## Sr4Sb3 (I-43d)
r2SCAN+rVV10 results
density of states at the Fermi level: 0.84 per eV per atom

## Ba4Nd4Zn3PtO15 (P63mc)
DFT (r2SCAN) results
Pt 5d orbital occupancy per atom: 7.6
Pt 5d-band center vs. VBM (occupied states): -3.55 eV
O 2p orbital occupancy per atom: 5.1
O 2p-band center vs. VBM (occupied states): -2.21 eV

## Ni7InSb2 (I4/mmm)
DFT (r2SCAN) results
cell volume per atom: 14 Å³ per atom

## gadolinium cobalt silicide Gd2CoSi2 (C2/m)
DFT (r2SCAN) results
density of states at the Fermi level: 0.58 per eV per atom

## barium yttrium molybdenum oxide Ba3Y2MoO9 (P-3m1)
DFT (r2SCAN) results
in-plane electron effective mass m*_ab: 1.2 m₀
electron mass parallel to the c-axis: 2.2 m₀

## thallium lutetium manganese selenide TlLuMnSe3 (Cmcm)
r2SCAN+rVV10 results
magnetization M: 0.0 Bohr magnetons per atom

## scandium hafnium silicide Sc3Hf2Si4 (P41212)
DFT (r2SCAN) results
main component V_zz of the EFG tensor at Hf: 6.02 ×10²¹ V/m²
EFG asymmetry parameter η at the Hf site: 0.63
magnitude of C_Q(Hf): 490 MHz
frequency of the uppermost Hf NQR line: 101 MHz

## titanium tungsten indium carbide Ti4W2In3C3 (C2/c)
DFT (r2SCAN) results
main component V_zz of the EFG tensor at W: 8.84 ×10²¹ V/m²
EFG asymmetry parameter η at the W site: 0.36